First-principles data

At the RPBE on rescaled r²SCAN geometries level, a freestanding (110) thin film (t = 0.83 nm) of platinum dialuminide (PtAl2) [Fm-3m, #225] (conduction along [001] at 300 K, 4 atomic planes thick) (remark: not checked against measurements) shows a ballistic-limit G/W (chemical potential shift Δμ = -0.2 eV) of 6.93 G₀/nm, a ballistic-limit G/W (chemical potential shift Δμ = -0.1 eV) of 7.19 G₀/nm, a ballistic-limit G/W (chemical potential shift Δμ = +0.1 eV) of 6.11 G₀/nm and a ballistic-limit G/W (chemical potential shift Δμ = +0.2 eV) of 7.06 G₀/nm.
According to r²SCAN, a freestanding (10-10) thin film (t = 1.2 nm) of Al3Ir [P63/mmc, #194] (conduction along [0001] at 300 K, 10 layers of atoms, each face ending in aluminum) (remark: not checked against measurements; partly reconstructed from the ideal cut) has a ballistic conductance per unit width G/W of 2.32 G₀/nm, a Sharvin conductance per unit cross section GSh/A of 0.150 ×10¹⁵ S/m², a conductance per unit cross section relative to bulk in the ballistic limit of 0.450 and a σ/σ_bulk (same constant τ) of 0.283.
At the PBEsol on rescaled r²SCAN geometries level, a free-standing 1.39 nm thick (111) film of TiAl [P4/mmm] (indices of the four-atom cell, 6 atomic layers, 300 K, current along [1-10]) (remark: not checked against measurements; a lower magnetic state may have been missed) shows a ballistic conductance per unit width G/W of 10.2 G₀/nm, a Sharvin conductance per unit cross section GSh/A of 0.570 ×10¹⁵ S/m², a conductance per unit cross section relative to bulk in the ballistic limit of 0.643, a σ/σ_bulk (same constant τ) of 0.435 and a ratio of majority-spin to total ballistic conductance of 44 %.
According to RPBE on rescaled r²SCAN geometries, a freestanding (110) thin film (t = 2.33 nm) of OsAl [Pm-3m, #221] (conduction along [001] at 300 K, 11 atomic planes thick) (remark: not checked against measurements) has a ballistic-limit G/W (chemical potential shift Δμ = -0.2 eV) of 35.0 G₀/nm, a ballistic-limit G/W (chemical potential shift Δμ = -0.1 eV) of 34.6 G₀/nm, a ballistic-limit G/W (chemical potential shift Δμ = +0.1 eV) of 32.6 G₀/nm and a ballistic-limit G/W (chemical potential shift Δμ = +0.2 eV) of 29.9 G₀/nm.
At the RPBE on rescaled r²SCAN geometries level, a free-standing 0.71 nm thick (111) film of Ag [Fm-3m] (3 atomic layers, with 6.9 F atoms/nm² adsorbed in an ordered layer on the top face, 300 K, current along [10-1]) (remark: not checked against measurements) shows a ballistic conductance per unit width G/W of 5.28 G₀/nm, a Sharvin conductance per unit cross section GSh/A of 0.561 ×10¹⁵ S/m², a conductance per unit cross section relative to bulk in the ballistic limit of 0.648, a σ/σ_bulk (same constant τ) of 0.489 and a ballistic conductance normalised by that of the bare film for the same transport direction of 0.619.
At the r²SCAN level, a freestanding (111) thin film (t = 1.93 nm) of tantalum carbide (TaC) [Fm-3m, #225] (conduction along [10-1] at 300 K, 15 layers of atoms, each face ending in tantalum) (remark: not checked against measurements) shows a ballistic conductance per unit width G/W of 13.3 G₀/nm, a Sharvin conductance per unit cross section GSh/A of 0.534 ×10¹⁵ S/m², a conductance per unit cross section relative to bulk in the ballistic limit of 0.497 and a σ/σ_bulk (same constant τ) of 0.251.
At the PBEsol on rescaled r²SCAN geometries level, a freestanding (0001) thin film (t = 0.71 nm) of tungsten carbide (WC) [P-6m2, #187] (5 atomic layers, W-terminated on both sides, ordered N adlayer of 6.8 atoms/nm² on the top surface, T = 300 K, transport along [1-100]) (remark: not checked against measurements) shows a ballistic conductance per unit width G/W of 6.27 G₀/nm, a Sharvin conductance per unit cross section GSh/A of 0.687 ×10¹⁵ S/m², a conductance per unit cross section relative to bulk in the ballistic limit of 2.27, a σ/σ_bulk (same constant τ) of 2.00 and a ballistic conductance normalised by that of the bare film for the same transport direction of 1.10.
According to r²SCAN on rescaled PBEsol geometries, a freestanding (111) thin film (t = 0.68 nm) of platinum (Pt) [Fm-3m, #225] (3 atomic planes, ordered array of 7.5 N adatoms per nm² on the upper surface, at 300 K, current flow in the [1-21] direction) (remark: not checked against measurements) has a ballistic-limit G/W (chemical potential shift Δμ = -0.2 eV) of 10.5 G₀/nm, a ballistic-limit G/W (chemical potential shift Δμ = -0.1 eV) of 10.6 G₀/nm, a ballistic-limit G/W (chemical potential shift Δμ = +0.1 eV) of 8.31 G₀/nm and a ballistic-limit G/W (chemical potential shift Δμ = +0.2 eV) of 7.99 G₀/nm.
According to PBEsol on rescaled r²SCAN geometries, a free-standing 1.24 nm thick (111) film of TiSi2 [Fddd] (with a the shortest axis and c the longest, 20 atomic layers, both faces Si-terminated and cut 0.28 Å above the next Si layer, with 4.4 N atoms/nm² adsorbed in an ordered layer on the top face, 300 K, current along [1-10]) (remark: not checked against measurements) has a ballistic conductance per unit width G/W of 6.25 G₀/nm, a Sharvin conductance per unit cross section GSh/A of 0.392 ×10¹⁵ S/m², a conductance per unit cross section relative to bulk in the ballistic limit of 0.628 and a σ/σ_bulk (same constant τ) of 0.312.
At the PBEsol on rescaled r²SCAN geometries level, a freestanding (010) thin film (t = 1.7 nm) of hafnium disilicide (HfSi2) [Cmcm, #63] (11 atomic planes, Si termination top and bottom, bulk-truncated d12(Si–Hf) = 2.10 Å, 300 K, I ∥ [001]) (remark: not checked against measurements) shows a ballistic conductance per unit width G/W of 12.0 G₀/nm, a Sharvin conductance per unit cross section GSh/A of 0.547 ×10¹⁵ S/m², a conductance per unit cross section relative to bulk in the ballistic limit of 1.30 and a σ/σ_bulk (same constant τ) of 1.14.
At the RPBE on rescaled r²SCAN geometries level, a freestanding (001) thin film (t = 2.95 nm) of niobium arsenide (NbAs) [I41md, #109] (non-symmetric slab, 20 layers of atoms, niobium-terminated upper face decorated with ordered fluorine adatoms (8.3 nm⁻²), at 300 K, current parallel to the more resistive <100> axis in the film plane) (remark: not checked against measurements) shows a ballistic-limit G/W (chemical potential shift Δμ = -0.2 eV) of 10.0 G₀/nm, a ballistic-limit G/W (chemical potential shift Δμ = -0.1 eV) of 7.56 G₀/nm, a ballistic-limit G/W (chemical potential shift Δμ = +0.1 eV) of 4.60 G₀/nm and a ballistic-limit G/W (chemical potential shift Δμ = +0.2 eV) of 5.25 G₀/nm.
According to PBEsol + non-self-consistent spin-orbit coupling on rescaled r²SCAN geometries, a freestanding (0001) thin film (t = 1.08 nm) of osmium (Os) [P63/mmc, #194] (5 atomic planes, ordered array of 7.7 F adatoms per nm² on the upper surface, at 300 K, current flow in the [1-100] direction) (remark: not checked against measurements) has a ballistic conductance per unit width G/W of 17.1 G₀/nm, a Sharvin conductance per unit cross section GSh/A of 1.23 ×10¹⁵ S/m², a conductance per unit cross section relative to bulk in the ballistic limit of 1.13, a σ/σ_bulk (same constant τ) of 0.772 and a ballistic conductance normalised by that of the bare film for the same transport direction of 0.816.
At the RPBE on rescaled r²SCAN geometries level, a freestanding (10-10) thin film (t = 2.99 nm) of Pt2Al3 [P-3m1, #164] (conduction along [1-210] at 300 K, 25 layers of atoms, each face ending in aluminum) (remark: not checked against measurements) shows a ballistic conductance per unit width G/W of 16.0 G₀/nm, a Sharvin conductance per unit cross section GSh/A of 0.408 ×10¹⁵ S/m², a conductance per unit cross section relative to bulk in the ballistic limit of 0.862 and a σ/σ_bulk (same constant τ) of 0.781.
At the r²SCAN level, a freestanding (001) thin film (t = 1.89 nm) of diplatinum silicide (Pt2Si) [I4/mmm, #139] (conduction along [010] at 300 K, 13 layers of atoms, each face ending in silicon) (remark: not checked against measurements) shows a ballistic conductance per unit width G/W of 10.6 G₀/nm, a Sharvin conductance per unit cross section GSh/A of 0.434 ×10¹⁵ S/m², a conductance per unit cross section relative to bulk in the ballistic limit of 0.873 and a σ/σ_bulk (same constant τ) of 0.552.
At the PBEsol on rescaled r²SCAN geometries level, a free-standing 1.91 nm thick (100) film of OsSi [Pm-3m] (13 atomic layers, both faces Si-terminated, 300 K, current along [011]) (remark: not checked against measurements; functionals differ widely on its moments) shows a ballistic conductance per unit width G/W of 15.1 G₀/nm, a Sharvin conductance per unit cross section GSh/A of 0.612 ×10¹⁵ S/m², a conductance per unit cross section relative to bulk in the ballistic limit of 1.30 and a σ/σ_bulk (same constant τ) of 0.794.
According to r²SCAN, a freestanding (100) thin film (t = 0.8 nm) of copper dialuminide (CuAl2) [I4/mcm, #140] (atomic layers: 8, termination: Al on both faces, as-cut spacing to next Al layer: 1.09 Å, adsorbate: ordered N on top face, coverage: 3.5 atoms/nm², temperature: 300 K, transport direction: [010]) (remark: not checked against measurements; partly reconstructed from the ideal cut) has a ballistic conductance per unit width G/W of 5.66 G₀/nm, a Sharvin conductance per unit cross section GSh/A of 0.549 ×10¹⁵ S/m², a conductance per unit cross section relative to bulk in the ballistic limit of 0.591, a σ/σ_bulk (same constant τ) of 0.328 and a ballistic conductance normalised by that of the bare film for the same transport direction of 0.727.
According to PBEsol on rescaled r²SCAN geometries, a freestanding (111) thin film (t = 0.71 nm) of gold (Au) [Fm-3m, #225] (3 atomic planes, ordered array of 6.8 O adatoms per nm² on the upper surface, at 300 K, current flow in the [1-21] direction) (remark: not checked against measurements; partly reconstructed from the ideal cut) has a ballistic conductance per unit width G/W of 5.02 G₀/nm, a Sharvin conductance per unit cross section GSh/A of 0.550 ×10¹⁵ S/m², a conductance per unit cross section relative to bulk in the ballistic limit of 0.622, a σ/σ_bulk (same constant τ) of 0.463 and a ballistic conductance normalised by that of the bare film for the same transport direction of 0.598.
At the RPBE on rescaled r²SCAN geometries level, a free-standing 1.83 nm thick (100) film of TaP [I41md] (11 atomic layers, 300 K, current along [001]) (remark: not checked against measurements; functionals differ widely on its moments) shows a ballistic-limit G/W (chemical potential shift Δμ = -0.2 eV) of 1.89 G₀/nm, a ballistic-limit G/W (chemical potential shift Δμ = -0.1 eV) of 2.33 G₀/nm, a ballistic-limit G/W (chemical potential shift Δμ = +0.1 eV) of 1.81 G₀/nm and a ballistic-limit G/W (chemical potential shift Δμ = +0.2 eV) of 2.86 G₀/nm.
At the PBEsol on rescaled r²SCAN geometries level, a freestanding (10-10) thin film (t = 1.17 nm) of ruthenium (Ru) [P63/mmc, #194] ([1-210] transport at 300 K, ordered chlorine adlayer of 8.7 atoms per nm² on top of a slab of 10 atomic layers, each face cut at a plane of ruthenium 0.78 Å above the next plane) (remark: not checked against measurements; functionals differ widely on its moments; the adsorbed atoms are so close that they probably repel and overlap) shows a ballistic conductance per unit width G/W of 18.6 G₀/nm, a Sharvin conductance per unit cross section GSh/A of 1.24 ×10¹⁵ S/m², a conductance per unit cross section relative to bulk in the ballistic limit of 0.840, a σ/σ_bulk (same constant τ) of 0.573, a ratio of majority-spin to total ballistic conductance of 50 % and a ballistic conductance normalised by that of the bare film for the same transport direction of 0.883.